Y₂O₂(O₂) in P2₁/c was studied in DFT-r2SCAN, where its formation energy equals -3.06 eV/atom.
Pm-3m NiAl(110) on Pnma SrHfO3(001) was studied in r²SCAN+rVV10 with HSE06 band edges (remark: this method failed a lab check: a barrier's change between two metals on one substrate), where its electron barrier equals 1.77 eV and its hole barrier equals 3.97 eV.
Within DFT-HSE06, Be₂HfF₈ in P4/nnc is found to have a computed band gap of 9.10 eV.